DFT results

crystal; space group; system; functional; remark; result
W₃Mo₂Ru₃; Pm; 15 GPa; r2SCAN meta-GGA; -; "lattice constant a 5.399 Å; lattice constant b 4.355 Å; lattice constant c 5.399 Å; density 15.03 g/cm³; mean distance to the nearest neighbour 2.613 Å; shortest distance from W to its first shell of neighbours 2.580 Å"
La₂CuN₃; Immm; biaxial ε∥ = -1.2%, (100) plane; r2SCAN meta-GGA; -; "lattice constant a 3.681 Å; lattice constant b 3.878 Å; lattice constant c 12.46 Å; density 7.161 g/cm³; mean distance to the nearest neighbour 2.112 Å; shortest distance from Cu to its first shell of neighbours 1.939 Å"
Zr₂FeAl₃; R-3m; parallel spins; DFT (PBEsol); -; "lattice constant a 5.235 Å; lattice constant c 12.45 Å; density 5.381 g/cm³; mean distance to the nearest neighbour 2.701 Å"
La5Y3Sb8; R-3m; -; r2SCAN meta-GGA; -; "lattice constant a 9.102 Å; lattice constant c 22.26 Å; density 6.037 g/cm³; mean distance to the nearest neighbour 3.189 Å; shortest distance from La to its first shell of neighbours 3.217 Å; longest distance from La to its first shell of neighbours 3.273 Å"
CsKNaP; P-3m1; -; DFT (PBEsol); -; "lattice constant a 5.186 Å; lattice constant c 11.63 Å; density 2.771 g/cm³; mean distance to the nearest neighbour 3.242 Å"
TaMoIr₂Co₄; Cmmm; uniaxial strain ∥ [001]: +1.5%; DFT (PBEsol); -; "lattice constant a 7.243 Å; lattice constant b 7.373 Å; lattice constant c 3.755 Å; density 14.85 g/cm³; mean distance to the nearest neighbour 2.566 Å; shortest distance from Co to its first shell of neighbours 2.548 Å"
InSeF; C2/m; -; r2SCAN+D3(BJ); doubtful: two programs disagree under rev-vdW-DF2; lattice constant a 12.08 Å
chromium monoxide; P4₂/mmc; -; DFT (PBEsol); -; "lattice constant a 2.824 Å; lattice constant c 5.434 Å; density 5.210 g/cm³; mean distance to the nearest neighbour 1.959 Å; shortest distance from O to its first shell of neighbours 1.959 Å; longest distance from O to its first shell of neighbours 1.959 Å"